PBEsol run on Au3Rb2CsAs2 [R-3m] finished: C33 = 48.96 GPa, C44 = 11.14 GPa, ν_H = 0.310, aggregate compressional wave velocity V_P = 2.233 km s⁻¹, polycrystalline transverse sound velocity = 1.171 km s⁻¹, Debye temperature Θ_D from the average sound velocity = 125.8 K
PBEsol run on Ga2AgSc2 [P4/mbm] finished: C33 = 119.2 GPa, C44 = 74.93 GPa, ν_H = 0.247, aggregate compressional wave velocity V_P = 5.229 km s⁻¹, polycrystalline transverse sound velocity = 3.030 km s⁻¹, Debye temperature Θ_D from the average sound velocity = 379.6 K
PBEsol run on Ru4TaTi3 [P4/mmm] finished: C33 = 432.5 GPa, C44 = 95.61 GPa, ν_H = 0.302, aggregate compressional wave velocity V_P = 6.092 km s⁻¹, polycrystalline transverse sound velocity = 3.241 km s⁻¹, Debye temperature Θ_D from the average sound velocity = 442.6 K
PBEsol run on Hf2Pd3Ag [P4mm] finished: C33 = 279.9 GPa, C44 = 72.56 GPa, ν_H = 0.327, aggregate compressional wave velocity V_P = 4.465 km s⁻¹, polycrystalline transverse sound velocity = 2.263 km s⁻¹, Debye temperature Θ_D from the average sound velocity = 294.6 K
r²SCAN run on NiNb [P4/nmm] finished: C33 = 302.1 GPa, C44 = 87.73 GPa, ν_H = 0.367
PBEsol run on Pt2HfScLa [I-4m2] finished: C33 = 156.7 GPa, C44 = 18.98 GPa, ν_H = 0.384
PBEsol run on BaLa2Zn3 [P4/mmm] finished: C33 = 63.45 GPa, C44 = 29.52 GPa, ν_H = 0.257, aggregate compressional wave velocity V_P = 3.407 km s⁻¹, polycrystalline transverse sound velocity = 1.948 km s⁻¹, Debye temperature Θ_D from the average sound velocity = 214.6 K
PBEsol run on Pd3Ir2 [R-3m] finished: C33 = 441.3 GPa, C44 = 88.47 GPa, ν_H = 0.315, aggregate compressional wave velocity V_P = 5.033 km s⁻¹, polycrystalline transverse sound velocity = 2.616 km s⁻¹, Debye temperature Θ_D from the average sound velocity = 359.0 K
PBEsol run on Al2GeTe [I-42d] finished: C33 = 82.68 GPa, C44 = 36.37 GPa, ν_H = 0.274, aggregate compressional wave velocity V_P = 4.815 km s⁻¹, polycrystalline transverse sound velocity = 2.687 km s⁻¹, Debye temperature Θ_D from the average sound velocity = 298.4 K
PBEsol run on Ca3Sr4 [I4/mmm] finished: C33 = 17.01 GPa, C44 = 16.10 GPa, ν_H = 0.303
PBEsol run on InAuSc [P6_3/mmc] finished: C33 = 172.0 GPa, C44 = 24.64 GPa, ν_H = 0.351, aggregate compressional wave velocity V_P = 3.779 km s⁻¹, polycrystalline transverse sound velocity = 1.808 km s⁻¹, Debye temperature Θ_D from the average sound velocity = 224.2 K
rVV10 run on Sn2VS6 [R-3] finished: C33 = 35.75 GPa, C44 = 10.49 GPa, ν_H = 0.285
PBEsol run on Ca2LaGa6 [P6/mmm] finished: C33 = 63.08 GPa, C44 = 39.55 GPa, ν_H = 0.218, aggregate compressional wave velocity V_P = 4.611 km s⁻¹, polycrystalline transverse sound velocity = 2.769 km s⁻¹, Debye temperature Θ_D from the average sound velocity = 322.8 K
r²SCAN run on Be2GeSiAs4 [I-4] finished: C33 = 142.6 GPa, C44 = 73.61 GPa, ν_H = 0.199, aggregate compressional wave velocity V_P = 6.005 km s⁻¹, polycrystalline transverse sound velocity = 3.681 km s⁻¹, Debye temperature Θ_D from the average sound velocity = 450.3 K
PBEsol run on SnCuCa [P-62m] finished: C33 = 83.58 GPa, C44 = 46.61 GPa, ν_H = 0.255, aggregate compressional wave velocity V_P = 4.336 km s⁻¹, polycrystalline transverse sound velocity = 2.488 km s⁻¹, Debye temperature Θ_D from the average sound velocity = 297.9 K
PBEsol run on Sn2Pb3MgSe6 [P3m1] finished: C33 = 83.12 GPa, C44 = 44.74 GPa, ν_H = 0.275